Task: estimate the RPBE//rev-vdW-DF2 result for the Al(CH$_{3}$)$_{2}$I* → Al(CH$_{3}$)$_{2}$* + I* step on the Al-terminated γ-TiAl(110) slab (remark: no saddle, as the path falls straight to the products; a reactant or product has no intact minimum; further bonds break past the saddle).
Answer: apparent activation energy along the proposed path, relative to the reactant in the gas phase -0.47 eV

Task: estimate the r2SCAN meta-GGA result for a Ga atom (neighbours O at 1.84, 1.86 and 1.89 Å; H at 1.52 Å; nearest metal In at 3.05 Å; 1.52 Å from the defect) at an O vacancy holding one H (charge -1; as H on metal; the missing O was bonded to 2 In and 2 Ga; nearest metals In at 1.5 Å, Zn at 1.7 Å, In at 2.3 Å, Ga at 2.8 Å and Ga at 3.7 Å) in amorphous oxide with a metal composition of In:Ga:Zn = 4:2:3 (remark: such values missed their lab check; a learned potential made the glass; metals trap two of the electrons, and in HSE06 such forms are almost never as stable as charge +1).
Answer: C_Q(⁷¹Ga) -25.9 MHz and quadrupolar asymmetry parameter η$_{Q}$ 0.36

Task: estimate the r2SCAN+rVV10//rev-vdW-DF2 result for the reaction cyclo[CH(Si)CHCHCHCH]* → (Cp)* + Si* on Co/Si-terminated CoSi(100) (remark: the same calculation in rev-vdW-DF2 missed its lab check; the slab's lower magnetic state isn't used).
Answer: forward activation barrier from the adsorbed reactant 0.38 eV

Task: estimate the transition-state theory on optB88-vdW//r2SCAN+rVV10 (no better than guessing on published processes) result for the initial uptake of MoCl5 after the inhibitor ethanol (100 Pa; a layer with a one-molecule gap in each cell wherever it stays) on bare Mo(110) versus methylated amorphous SiO2 (a model of SiOCH), with 2.8 Si-CH3 and 1.4 OH per nm² (precursor at 10 Pa) (remark: r2SCAN+rVV10 missed its lab check on sticking probabilities; first steps on ideal surfaces, not a film's selectivity; one patch of a glass that a learned potential made; the slab may have a lower form; this approach missed its lab check on selectivity; uptake on Mo(110) is rough; uptake on SiOCH is rough).
Answer: log10 uptake rate on Mo(110) minus log10 uptake rate on SiOCH at 250 °C 2.3, log10 uptake rate on Mo(110) minus log10 uptake rate on SiOCH at 400 °C 2.9 and log10 uptake rate on Mo(110) minus log10 uptake rate on SiOCH at 550 °C 3.2

Task: estimate the HSE06 on r2SCAN+rVV10 geometries result for polar orthorhombic (Pca21) HfO2 with La on 6.25% of the cation sites and Nb on 6.25% of the cation sites ((001) film at +2% biaxial strain, one quasi-random Hf28La2Nb2O64 cell) (remark: not checked against measurements).
Answer: calculated band-gap energy (counting any defect levels) 4.6 eV

Task: estimate the ωB97X-D3(BJ) result for the gas-phase reaction MoH2Cp2 + HOSiH2OSiH2OH → MoH(OSiH2OSiH2OH)Cp2 + H2 (second reactant: a molecular model of a pair of neighbouring silanols; surface modeled: silica).
Answer: first reactant's reacting Mo–H bond length 1.67 Å, Mo–H Mayer bond order in the first reactant (reacting bond) 0.84, net charge on the Mo atom in reactant 1 by Hirshfeld partitioning 0.35 e, H-O distance (shorter reacting bond in the second reactant) 0.96 Å, H-O Mayer bond order (shorter reacting bond in the second reactant) 0.94 and H-O distance (longer reacting bond in the second reactant) 0.97 Å

Q: What does GGA-PBEsol give for oxygen-deficient Al-doped rutile TiO$_{2}$ (2 Ti-site Al and 1 O vacancy in 8 f.u.) (one quasi-random cell, stress-free, space group Cm, the ideal rutile cell's axes a ≤ b) (remark: the same calculation in r2SCAN+rVV10 missed its lab check; undoped rutile TiO2 comes out much too soft)?
A: The frequency of the a-polarised soft phonon is 83 cm⁻¹, the ω$_{soft}$ (E ∥ b) is 83 cm⁻¹, the soft phonon frequency for polarization along c is 184 cm⁻¹, the relative weight of the soft mode in the phonon part of the permittivity (E ∥ a) is 0.14, the soft-mode fraction of the ionic dielectric constant along b is 0.14 and the proportion of the ionic dielectric response along c arising from the soft phonon is 0.16.

Q: What does r2SCAN-D4//ωB97X-D3(BJ) give for the gas-phase dissociative electron attachment e⁻ + NHEt → CH2=NH + CH3⁻ (parent molecule: ethylaminyl radical) (remark: not checked against measurements)?
A: The thermodynamic threshold (T = 0 K) is 1.07 eV.

Q: What does ωB97M-V/C-PCM//B3LYP-D4 give for Si–O bond cleavage in Si(OH)$_{3}$-OSn(OH)$_{3}$ (tin silicate cluster model) by OH⁻ in aqueous solution (3 further explicit waters, etchant at 1 mol/L, an alternative to the lowest path found, associative path) (remark: this method missed its lab check; the metal has fewer neighbors than in many solids, so may react far more easily than its film; the metal may hold too few waters; forms with a further bridge, which can be much lower, were left out)?
A: The largest free energy barrier at 25 °C measured from the reactants or any preceding minimum is 109.9 kJ/mol.

Q: What does optB88-vdW//rev-vdW-DF2 give for the reaction Ti(NH)Br2* → TiNBr2* + H* on N/Ti-terminated TiN(100) (remark: the same calculation in rev-vdW-DF2 missed its lab check)?
A: The forward activation barrier from the adsorbed reactant is 1.29 eV.

Q: What does r2SCAN+rVV10 give for wurtzite AlN containing 33.3 at.% indium relative to total cations ((0001) film at -1% biaxial strain, one quasi-random Al32In16N48 cell) (remark: not checked against measurements)?
A: The cell length a is 3.209 Å and the lattice constant c is 5.258 Å.

Q: What does r2SCAN+rVV10 give for wurtzite Al$_{0.67}$Sc$_{0.33}$N in which Ca replaces 8.33% of the cations and O replaces 8.33% of the anions (stress-free, one quasi-random Al28Sc16Ca4N44O4 cell)?
A: The density ρ is 3.351 g cm⁻³, the effective polar phonon frequency normal to the c axis is 578 cm⁻¹ and the c-axis effective polar phonon wavenumber is 467 cm⁻¹.

Task: estimate the PBEsol ΔSCF on r2SCAN+rVV10 geometries result for a surface Al atom (bonded to 6 Ni and 2 Al, and to Cl of the adsorbate; 0.2 Å above the adsorbate-free surface's top heavy atom; one of 2 alike) beside intact adsorbed AlMeCl2 on clean (110) surface of NiAl (coverage 1.08 per nm²) (remark: its lab check passed, but had no case like this).
Answer: E$_{B}$(Al 2p3/2) − E$_{B}$(substrate Al 2p3/2) 0.45 eV

Q: What does rev-vdW-DF2//r2SCAN+rVV10 give for the etch step (*O)2SiF(OH) + HF(g) + NH3(g) → (*O)SiF2(OH) + *OH + NH3(g) (HF breaking the Si-O back bond, with NH3 as the proton's relay) on amorphous SiO2 with 4.1 OH per nm² (at a site where one Si atom starts bonded to F at 1.59, O at 1.59, O at 1.61, O at 1.63 Å, 1.45 nm² cell) (remark: not checked against measurements; one patch of a glass that a learned potential made; one site of one small amorphous model; the reference surface relaxed to a lower form; the surface is metastable, as it has a lower form)?
A: The E$_{coads}$ of both molecules before reaction (negative if bound) is -1.52 eV, the E$_{rxn}$, isolated reactants to isolated products is -0.28 eV, the minimum ΔE$_{rxn}$ over the sites sampled (separated reactants → separated products) is -0.68 eV and the reaction energy with products still adsorbed, relative to the separated reactants is -1.04 eV.

Task: estimate the r2SCAN meta-GGA result for the intrinsic stacking fault (ISF) on (111) in BN (boron nitride) (space group F$\bar{4}$3m) (with 2×10²⁰ free electrons per cm³) (remark: not checked against measurements).
Answer: fault energy per unit area 217 mJ/m²

Task: estimate the HSE06 on r2SCAN geometries result for an O atom (bonded to 1 In, 1 Ga and 1 Zn; to 1 Ga and 2 Zn without the defect; 3.73 Å from the defect) at an O vacancy (charge +2; the missing O was bonded to 1 Ga and 3 Zn; nearest metals Zn at 2.0 Å, Zn at 2.5 Å, Zn at 2.7 Å, Ga at 2.8 Å and Ga at 3.1 Å) in amorphous oxide with a metal composition of In:Ga:Zn = 1:3:6 (remark: such values missed their lab check; a learned potential made the glass; includes a lasting rearrangement of the glass).
Answer: electric quadrupole coupling constant C_Q of the O-17 nucleus 4.23 MHz

Task: estimate the RPBE result for an aluminum interstitial (Al$_{\mathrm{i}}$) in Al$_{3}$Zr (zirconium trialuminide) (space group I4/mmm) (D023 structure) (remark: the same calculation in r2SCAN missed its lab check on diffusion in compounds; a lower path may exist).
Answer: E$_{m}$ along c 1.25 eV and Q∥c (formation plus migration), stoichiometric crystal at 300 °C 3.46 eV

Task: estimate the r2SCAN-D4//ωB97X-D3(BJ) result for the association complex formed by SiF4 and AlCl3 in the gas phase before they exchange ligands to yield SiClF3 and AlCl2F (spin multiplicity 1) (remark: not checked against measurements).
Answer: enthalpy minus the summed enthalpies of the isolated reactants, all at 298 K -31.5 kJ/mol

Q: What does r2SCAN + Boltzmann transport with a constant mean free path give for Au$_{2}$LaSi$_{2}$ (space group I4/mmm) (r2SCAN structure) (remark: not checked against measurements)?
A: The transverse ordinary magnetoresistance Δρ/ρ$_{0}$ (three-axis mean, B × mean free path = 100 T·nm) is 0.55 %, the transverse ordinary magnetoresistance Δρ/ρ$_{0}$ (three-axis mean, B × mean free path = 1000 T·nm) is 23 %, the longitudinal orbital magnetoresistance Δρ/ρ at Bℓ = 100 T nm, averaged over three axes is 0.46 % and the longitudinal orbital magnetoresistance Δρ/ρ at Bℓ = 1000 T nm, averaged over three axes is 21 %.

Task: estimate the r2SCAN+rVV10 result for Mg+Ta co-substituted rocksalt AlN (cation-site fractions: 8.33% Mg, 4.17% Ta) (stress-free, one quasi-random Al42Mg4Ta2N48 cell).
Answer: average Bader charge of Al 2.54 e, average Bader charge of Ta 2.67 e, average Bader charge of Mg 1.71 e and average Bader charge of N -2.48 e

Q: What does HSE06 hybrid DFT give for an O vacancy near the interface of Hf0.5Zr0.5O2/SiO2 on Si(001) (1.8 Å into the amorphous Hf0.5Zr0.5O2 from interface 3, the second interface of SiO2 with Hf0.5Zr0.5O2, at a site bonded to 1 Hf + 1 Si) (remark: one site in one model; this method missed its lab check)?
A: The Fermi-contact term A$_{iso}$ for Hf-177, atom of highest spin density, q = +1 is 1103.5 MHz.

Task: estimate the PBEsol on HSE06 geometries result for a gallium substitutional on aluminum (Ga$_{\mathrm{Al}}$) in corundum (aluminium oxide) (charge -1, spin 1/2, about C3 symmetry, nucleus: Ga with 6 O at 2.00 to 2.26 Å, part of the defect and with the most spin) (remark: this charge is never the stable one; the isotropic part lacks core polarization).
Answer: ⁶⁹Ga isotropic hyperfine coupling 7688 MHz and ⁶⁹Ga anisotropic hyperfine parameter b (A∥ = a + 2b) 2.61 MHz

Task: estimate the PBEsol on HSE06 geometries result for the hydrogen-oxygen pair (H$_{\mathrm{i}}$–O$_{\mathrm{i}}$) in zinc-blende Si$_{0.5}$Ge$_{0.5}$ (an ordered alloy, charge 0, spin 1/2, about Cs symmetry, nucleus: Ge with 3 Si at 2.38 to 2.39 Å and 1 O at 2.60 Å, with the most spin) (remark: this charge is never the stable one; the isotropic part lacks core polarization).
Answer: ⁷³Ge Fermi contact hyperfine interaction -72.2 MHz and ⁷³Ge dipolar hyperfine constant T (A∥ = a$_{iso}$ + 2T) -15.9 MHz

Q: What does scalar-relativistic LDA give for an isolated pair of neutral Sc and Hg atoms (lowest electronic state found, relative to the separate atoms) (remark: not checked against measurements)?
A: The two-body interaction energy at 0.7 Å separation is 723.6 eV, the two-body interaction energy at 0.8 Å separation is 428.6 eV, the two-body interaction energy at 0.9 Å separation is 263.9 eV, the two-body interaction energy at 1 Å separation is 167.6 eV, the two-body interaction energy at 1.1 Å separation is 108.8 eV and the two-body interaction energy at 1.2 Å separation is 71.63 eV.